formula  space group  functional  result
monoclinic FePO4  -  r2SCAN+U  mean Bader charge (Fe) 2.02 e; mean Bader charge (P) 3.91 e; mean Bader charge (O) -1.48 e
C18H19N  C2  r2SCAN+rVV10  nearest neighbours (C–H) 1.08 Å; nearest neighbours (C–N) 1.33 Å; nearest neighbours (C–C) 1.39 Å